With r²SCAN+rVV10, we obtain for K2Na3GaBr6 (space group C2/m) a K-site Vzz of -0.72 ×10²¹ V/m², an asymmetry parameter of the electric field gradient at K of 0.18, a size of the K NMR quadrupolar coupling CQ of 1.05 MHz, a frequency of the uppermost K NQR line of 0.527 MHz, a Ga-site Vzz of -0.48 ×10²¹ V/m² and an asymmetry parameter of the electric field gradient at Ga of 0.06.